compound	case	functional	remark	Wiberg bond order from Mn to Cl	Wiberg bond order from Mn to hydroxide	lowest Wiberg bond order from Mn to water	highest Wiberg bond order from Mn to water
[MnCl(OH)(H2O)4](aq)	geometry: octahedral, multiplicity: 6	ωB97M-V/SMD//B3LYP-D4 with no outer waters	a structure keeps a stray imaginary mode	0.31	0.25	0.10	0.13